Computed values

SSeSn, ultrathin sheet
functional: GGA-PBEsol
remark: doubtful
ionization potential (IP): 6.31 eV

IPZr, ultrathin sheet
functional: LDA
remark: doubtful
ionization potential (IP): 6.48 eV

S2Sb2SnTe2, ultrathin sheet
functional: revPBE
remark: doubtful
ionization potential (IP): 4.41 eV

HfZrP2I2, sheet
functional: r²SCAN
remark: doubtful
ionization potential (IP): 4.67 eV

Au2HgS4Si, ultrathin sheet
functional: GGA-PBEsol
ionization potential (IP): 5.34 eV

HfS2, ultrathin sheet
functional: GGA-PBEsol
ionization potential (IP): 6.29 eV

GaInSe2, ultrathin sheet
functional: GGA-PBE
remark: doubtful
ionization potential (IP): 5.98 eV

Mo4SSe7, ultrathin sheet, +1% biaxial strain in its plane
functional: MS2
remark: doubtful
ionization potential (IP): 5.49 eV

CrPSe4, ultrathin sheet, +6% biaxial strain in its plane
functional: GGA-PBE
ionization potential (IP): 5.50 eV

BiS3Sb, ultrathin sheet
functional: GGA-PBE
ionization potential (IP): 6.00 eV

AsGeSe, ultrathin sheet, +2% uniaxial strain in its plane, at right angles to a shortest lattice vector, other dimensions held
functional: GGA-PBEsol
ionization potential (IP): 5.69 eV

Hf4PtS8SeTe, ultrathin sheet, +2.25% biaxial strain in its plane
functional: r²SCAN
ionization potential (IP): 5.57 eV

HfS2Se2Sn, ultrathin sheet
functional: HSE
ionization potential (IP): 6.41 eV

GeO2Sn, ultrathin sheet
functional: GGA-PBE
ionization potential (IP): 5.36 eV

Cl2Zn, ultrathin sheet, on the lattice of NiCl2
functional: GGA-PBEsol
ionization potential (IP): 7.50 eV

TiSn2Se6, sheet, +1.5% uniaxial strain along a shortest lattice vector
functional: HSE
ionization potential (IP): 6.23 eV

GaInS2, ultrathin sheet, +3% uniaxial strain in its plane, at right angles to a shortest lattice vector
functional: MS2
remark: doubtful
ionization potential (IP): 6.31 eV

Mo2SSe3, sheet, -0.8% biaxial strain in its plane
functional: HSE06@PBE
remark: doubtful
ionization potential (IP): 5.69 eV

F8SnTi, ultrathin sheet, -2% biaxial strain in its plane
functional: GGA-PBEsol
ionization potential (IP): 10.39 eV

MoSe4W, ultrathin sheet
functional: GGA-PBE
ionization potential (IP): 5.23 eV

MoSeTe, ultrathin sheet
functional: r²SCAN
remark: doubtful
ionization potential (IP): 4.92 eV

Sb2Te3, ultrathin sheet
functional: GGA-PBEsol
ionization potential (IP): 4.95 eV

GeSe2Sn, ultrathin sheet, +3.2% uniaxial strain in its plane, at right angles to a shortest lattice vector
functional: HSE
remark: doubtful: the k-points may have missed a band edge, or a crossing of bands
ionization potential (IP): 4.41 eV

Sb2Se3, ultrathin sheet
functional: HSE
ionization potential (IP): 5.72 eV

In2SSe, ultrathin sheet, +2.4% uniaxial strain along a shortest lattice vector
functional: HSE06@PBE
remark: doubtful
ionization potential (IP): 6.58 eV

ZrS2, sheet
functional: HSE
ionization potential (IP): 7.06 eV

SSe5Sn3, ultrathin sheet
functional: GGA-PBE
remark: doubtful
ionization potential (IP): 6.18 eV

Ga2SeTe, ultrathin sheet, +2% uniaxial strain in its plane, at right angles to a shortest lattice vector, other dimensions held
functional: HSE06@PBE
remark: doubtful
ionization potential (IP): 5.95 eV

WMoS4, sheet, +3% uniaxial strain in its plane, at right angles to a shortest lattice vector
functional: GGA-PBEsol
ionization potential (IP): 5.84 eV

BiCl3, ultrathin sheet
functional: optB88-vdW
ionization potential (IP): 8.05 eV

SeTeW, ultrathin sheet
functional: LAK
remark: doubtful
ionization potential (IP): 5.47 eV

Pb2SSe, ultrathin sheet, -2% uniaxial strain in its plane, at right angles to a shortest lattice vector
functional: GGA-PBE
remark: doubtful
ionization potential (IP): 4.32 eV